With r2SCAN+rVV10, we obtain for adsorption structure of BF<sub>3</sub> on bare, non-hydroxylated m-ZrO<sub>2</sub>(-111) (associative (non-dissociative) adsorption at 0.75 nm⁻²) (remark: not checked against measurements) an E<sub>ads</sub> (negative for stable adsorption) of -2.48 eV.
Calculations on CaTiO<sub>3</sub> crystallized in a perovskite lattice (P21/c film in (111) orientation, strained -2% along both in-plane directions, a ≤ b ≤ c in the pseudocubic basis) with PBEsol on r2SCAN+rVV10 geometries (remark: this method missed its lab check) yield an optical relative permittivity parallel to a of 6.27, a high-frequency dielectric constant along b of 6.25 and an optical permittivity ε<sub>∞</sub> along c of 6.25.
Calculations on the loss of one H atom from adsorbed COOH to the Al/Ni-terminated NiAl(110) surface, leaving CO<sub>2</sub>* and H* with rev-vdW-DF2 (remark: this method missed its lab check) yield an activation energy (E<sub>a</sub>) relative to the adsorbed reactant state of 0.94 eV.
With r2SCAN+rVV10, we obtain for a single Mo adatom on bare θ-TaN(0001), ending in Ta (unreacted with the surface) (remark: this method missed its lab check; the program warned about an electronic state; the slab's magnetism may be an artefact) a single-atom adsorption strength relative to the gas-phase atom (higher = more strongly bound) of 4.98 eV.
With r²SCAN, we obtain for Ti at the Σ9 (111)/(-1-15)[1-10] asymmetric tilt grain boundary in fcc Cu (substituting on the most compressed Cu site, one solute atom per 1.00 nm²) (remark: this method missed its lab check) an E<sub>seg</sub> relative to a substitutional site in bulk Cu (negative if bound) of 0.33 eV.
With rev-vdW-DF2, we obtain for SiF<sub>2</sub>_ads on molybdenum (110) (remark: this method missed its lab check) an adsorption energy (negative values indicate binding) of -2.40 eV and a formation energy w.r.t. HF(g) + SiH<sub>4</sub>(g) + H<sub>2</sub>(g) of -3.50 eV.
With r²SCAN, we obtain for an O atom (bonded to 1 In and 2 Zn at 1.91 to 2.10 Å) in amorphous oxide with a metal composition of In:Ga:Zn = 3:1:1 (quenched structure 3, no defects) (remark: such values missed their lab check; a learned potential made the glass) a ¹⁷O NMR quadrupolar coupling parameter C_Q of 4.94 MHz and an asymmetry parameter of the nuclear quadrupole interaction of 0.45.
With r²SCAN, we obtain for an N dangling bond (backed by three Al) with added H near the interface of Al2O3 on Al0.25Ga0.75N(0001) (in the Al<sub>0.25</sub>Ga<sub>0.75</sub>N, 1.3 Å away from interface 2 with Al<sub>2</sub>O<sub>3</sub>, nitrogen face (000-1)) (remark: one site in one model; a lower structure may be missing; not checked against measurements) a reaction energy ΔE of passivation by atom exchange with H<sub>2</sub> molecules, for a Fermi level in the middle of the Al<sub>0.25</sub>Ga<sub>0.75</sub>N band gap (ΔE < 0 if exothermic) of -1.98 eV.
Calculations on gaseous HfCpCl2 (name: dichloro(cyclopentadienyl)hafnium) with binary-encounter-Bethe (BEB) theory on Hartree-Fock orbitals with an ωB97M-V threshold (remark: not checked against measurements; Hartree-Fock's electronic state may differ from DFT's) yield a k<sub>ion</sub> (Maxwellian electrons, k<sub>BT</sub> = 2 eV) of 9.5e-16 m³/s, a k<sub>ion</sub> (Maxwellian electrons, k<sub>BT</sub> = 3 eV) of 5.8e-15 m³/s, a k<sub>ion</sub> (Maxwellian electrons, k<sub>BT</sub> = 5 eV) of 3.2e-14 m³/s and a k<sub>ion</sub> (Maxwellian electrons, k<sub>BT</sub> = 10 eV) of 1.5e-13 m³/s.
With CCSD(T)//ωB97X-D3(BJ), we obtain for the gas-phase dissociative ionization e⁻ + AlHMeCl → AlMeCl + H⁺ + 2 e⁻ (remark: not checked against measurements) a minimum energy thermochemically required for the reaction at 0 K of 17.19 eV.
Calculations on an interstitial aluminum atom (Al<sub>i</sub>) in anatase TiO<sub>2</sub> [No. 141] with r2SCAN with HSE06 band edges (remark: a lower state may be missing; a further charge may be stable) yield a highest stable charge q of 3 e and a lowest stable net charge of 0.00 e.
Calculations on a neutral Kr atom interacting with a neutral Nb atom in vacuum (lowest electronic state identified) with scalar-relativistic r2SCAN yield a ΔE from the lowest to the next-lowest electronic configuration found at R = 1 Å of 0.13 eV, a ΔE from the lowest to the next-lowest electronic configuration found at R = 1.1 Å of 0.53 eV, a ΔE from the lowest to the next-lowest electronic configuration found at R = 1.2 Å of 0.46 eV, a ΔE from the lowest to the next-lowest electronic configuration found at R = 1.3 Å of 0.18 eV, a ΔE from the lowest to the next-lowest electronic configuration found at R = 1.4 Å of 0.18 eV and a ΔE from the lowest to the next-lowest electronic configuration found at R = 1.5 Å of 0.02 eV.
With PBEsol + Boltzmann transport with a constant relaxation time, we obtain for LiAuSn [No. 194] (geometry optimized at the r²SCAN level) (remark: the same calculation in r2SCAN missed its lab check on Hall coefficients for a constant mean free path) a low-field Hall coefficient R<sub>0</sub> for H ∥ a at T = 295 K of 1.68 ×10⁻¹⁰ m³/C, an ordinary weak-field Hall coefficient at 295 K with the field along the c axis (negative for electron-like carriers) of 3.21 ×10⁻¹⁰ m³/C and an ordinary Hall effect (OHE) coefficient averaged over orientations at 295 K (weak field, negative for electrons) of 2.19 ×10⁻¹⁰ m³/C.
With ωB97M-V/SMD//B3LYP-D4, we obtain for the second transition state in the aqueous cleavage of the B-O bond of B(OH)2-OSi(OH)3 (a cluster model of borosilicate glass) by F⁻ with NH4⁺ (3 further explicit waters, etchant at 1 mol/L, its parts already together, associative path; at this point: B-O breaks) a bond order (Wiberg) of the B–O linkage to the departing fragment of 0.16, an IAO charge on the central B atom of 1.00 e and a q<sub>IAO</sub>(leaving O) of -1.02 e.
With r2SCAN-D4//PBE0-D3(BJ), we obtain for the gas-phase reaction Sb(OiPr)3 + NH3 → Sb(NH2)(OiPr)2 + iPrOH (remark: not checked against measurements; the barrier from the reactants' complex may be much higher) a single-step enthalpy of the transition state relative to separated reactants at 298 K of 44.2 kJ mol⁻¹.
With r2SCAN+rVV10, we obtain for a Cl atom (bonded to 3 Ir of the surface) of reacted BCl3 (split into BCl2 (on Ir) and Cl (on Ir)) on clean Ir(111) (adsorbed at an areal density of 0.98/nm²) (remark: other products may be lower) a shortest Cl–Ir bond length to the surface of 2.48 Å, a longest Cl–Ir bond length to the surface of 2.50 Å and a vertical offset Δz from the highest non-H atom of the pre-adsorption surface of 1.9 Å.
With HSE06 on r2SCAN geometries, we obtain for a Zn atom (bonded to 5 O at 1.92 to 2.34 Å) in InGaZnO<sub>4</sub> in the amorphous state (quenched structure 1, no defects) (remark: such values missed their lab check; a learned potential made the glass) a ⁶⁷Zn C_Q of 18.8 MHz.
With PBEsol on r2SCAN+rVV10 geometries, we obtain for the short-circuited MoN/wz-Ga<sub>0.67</sub>Sc<sub>0.33</sub>N/MoN heterostructure (Mo-terminated electrodes, all layers (0001)-oriented) (8 cation planes thick, ordered alloy with zigzag chains of the rarer cation, NiAs-type MoN strained to fit the film, single domain) (remark: the same calculation in r2SCAN+rVV10 missed its lab check; an interface reacted; includes any change in the interface's bonding) a switching-induced shift of the electron injection barrier (P away from minus toward the electrode) of 0.00 eV.
Calculations on F on O's site in amorphous In-Zn oxide (In:Zn = 2:1) (at an O site originally bonded to In at 2.11 Å, In at 2.14 Å, In at 2.16 Å, Zn at 2.39 Å, Fermi level at the conduction band minimum, against ½F2 and ½O2) with HSE06 (remark: a learned potential made the glass; not checked against measurements; one site in one model) yield a defect formation energy E^f[X^q] for q = +1 of -2.08 eV.
With r2SCAN+rVV10, we obtain for polar orthorhombic (Pca21) ZrO<sub>2</sub> with Dy on 6.25% of the cation sites and compensating vacancies on 1.56% of the O sites (all stresses relaxed to zero, one SQS model Zr<sub>30</sub>Dy<sub>2</sub>O<sub>63</sub>, homogeneous (not domain-wall) switching with polar and spacer layers swapped) (remark: 4f levels left out) a volume per cation at the transition state of 34.29 Å^3 and a computed band gap E<sub>g</sub> (at the transition state) of 4.0 eV.
With HSE06-D3//r2SCAN+rVV10, we obtain for aniline adsorbed on hydroxylated monoclinic HfO2(-111), with 2.3 terminal OH, 2.3 bridging OH and 2.3 H2O per nm² (associative (non-dissociative) adsorption at 0.76 nm⁻²) (remark: not checked against measurements) an E<sub>ads</sub> (negative for stable adsorption) of -1.39 eV.
Calculations on the (3 3 5) surface of NiSi<sub>2</sub> (unreconstructed fluorite lattice, miscut from (111), terraces capped by a whole Si-Ni-Si triple layer, second most favourable edge in PBEsol with chemical potentials halfway between their limits, 5-coordinate Si as the most undercoordinated atom, 1 additional Si atom per repeat compared with the bulk and terraces) with LDA on rescaled PBEsol geometries (remark: not checked against measurements) yield a γ<sub>surf</sub> (chemical potentials midway between the pure elements' limits) of 1.6 J/m^2.
Calculations on the band of the Si-H stretch of SiH bonded to three Si (one mode per cell) at the reacting site after the step SiH3Cl(g) → SiH2Cl* + H* (at the two atoms of one dimer (bare Si and bare Si)) on clean 2×1-reconstructed Si(001) surface (2.4 nm² surface cell) with r2SCAN+rVV10 (remark: the product may have lower forms) yield a ⟨d⟩ of the stretching bonds of 1.492 Å and a Cartesian force constant of the bonded pair projected onto the bond axis of 16.1 eV/Å².
With LDA on r2SCAN+rVV10 geometries, we obtain for Ti_Hf at the 180° domain wall on (100) in polar orthorhombic HfO<sub>2</sub> (space group Pca2_1) (with the tetragonal pattern reversed and the polar layers in register, charge 0, defect at (0, 0, 0) of the non-polar parent's cell, one defect per 51 Å² of wall) (remark: not checked against measurements) a binding energy between defect and domain wall, E<sub>b</sub> > 0 for attraction of 0.115 eV and an absolute domain-to-domain energy difference of the defect of 0.001 eV.